{"formula": "amorphous InGaZnO4 of low density (5.53 g/cm³)", "case": "Ga atom (bonded to 5 O; 3.85 Å from the defect) at an O vacancy holding one H (charge -1; as H on metal; the missing O was bonded to 1 In, 1 Ga and 2 Zn; nearest metals Zn at 1.9 Å, Ga at 1.9 Å, In at 2.3 Å, Zn at 2.4 Å and Ga at 3.5 Å)", "xc": "LAK on r2SCAN geometries", "remark": "such values missed their lab check; a learned potential made the glass; it may ionize in a larger cell; metals trap two of the electrons, and in HSE06 such forms are almost never as stable as charge +1", "⁷¹Ga QCC (C_Q) [MHz]": 8.8}